First-principles data

- ZnSe0.375Te0.625/MgS0.8125Se0.125Te0.0625 on ZnSe0.375Te0.625(001): HSE06 with spin–orbit coupling conduction-band edge of MgS0.8125Se0.125Te0.0625 above that of ZnSe0.375Te0.625 0.263 eV, valence-band edge of ZnSe0.375Te0.625 above that of MgS0.8125Se0.125Te0.0625 1.363 eV, theoretical band gap Eg of ZnSe0.375Te0.625 1.855 eV, theoretical band gap Eg of MgS0.8125Se0.125Te0.0625 3.481 eV
- CdS1−xTex (x = 0.25)/AlP1−xSbx (x = 0.75) heterojunction on MgS0.625Te0.375(110): HSE06 with spin–orbit coupling (remark: this method failed a lab check: barrier for electrons) conduction-band edge of AlP0.25Sb0.75 above that of CdS0.75Te0.25 0.829 eV